DFT results

NbGa5Se9 (P1), dopants far apart by PBEsol0 (remark: doubtful: it includes the strain energy of another functional's geometry) → interaction energy of the pair (negative for attraction) -0.047 eV
Mg2Sc3Hf (P4/mmm), In-on-Mg substitution (In_Mg), 1 of 8 replaced by PBEsol → density of states within about 0.4 eV of the Fermi level 1.069 states/eV per atom
CuAg3Cd2Ge2Se4Te4 (P1) by HSE06 → volume 28.5 Å³/atom
Si3C2Ge (Pmn21), neutral Si on the Ge site (Si_Ge), 24 atoms per supercell, pure elements as reference by MACE-MPA-0 (machine-learned potential) → formation energy -0.08 eV
BaCuBiTe3 (P21/m), (010) surface, 8.8 Å film by PBEsol → ionization energy 4.45 eV
MgBiS2Br (C2/m), (100) surface, 6.3 Å film by HISS → calculated smallest direct gap 2.432 eV
polonium dioxide (PoO2) (Fm-3m), Bi-on-Po substitution (Bi_Po), 1 of 16 replaced by r2SCAN → net spin moment of the cell 1 μB, largest spin moment on one atom 0.154 μB
Ga7P6As (R3m) by r2SCAN → lattice constant a 3.876 Å, lattice constant c 66.46 Å
YCu2As2 (11-20) (P-3m1), 8.1 Å thick film by r2SCAN → surface energy 0.96 J/m2
TiCr2 (Fd-3m), Ca substituting for Ti, 1 in 8 by AM05 (remark: doubtful: it includes the strain energy of another functional's geometry) → substitution energy 4.01 eV
Zr5N5O2 (C2/m), neutral C interstitial, 36-atom cell, from the pure elements by HSE06 (remark: doubtful: it includes the strain energy of another functional's geometry) → formation energy 2.70 eV
Nb4CoP (P4/mcc), As-on-P substitution (As_P), 1 of 4 replaced by PBEsol → substitution energy 1.12 eV
Rb2Te5 (C2/m), neutral Te vacancy (3-fold site), 28-atom cell, Rb-rich by r2SCAN+D3(BJ)+SOC (remark: doubtful: it includes the strain energy of another functional's geometry) → formation energy -0.19 eV
HSbS2 (P-1), neutral H vacancy (V_H), calculated in a cell of 32 atoms by TASK → net spin moment of the cell 1.006 μB, largest spin moment on one atom 0.159 μB
nickel monosilicide (NiSi), slab cut parallel to the (001) plane, film thickness ~11 Å by PBEsol → work function 4.47 eV
Ti5Rh (P4/mmm), W-on-Ti substitution (W_Ti) (next to 1 Rh and 12 Ti), 1 of 20 replaced by r2SCAN → density of states within about 0.4 eV of the Fermi level 1.221 states/eV per atom